DFT results

With r²SCAN+U, we obtain for Rb2AgFeF6 in Fm-3m a nearest neighbours (Fe–F) of 1.94 Å, a nearest neighbours (Ag–F) of 2.39 Å and a nearest neighbours (Rb–F) of 3.07 Å.
Calculations on Cs2AgF4 in Cmce with r²SCAN yield a site moments (Ag) of 0.56 μB.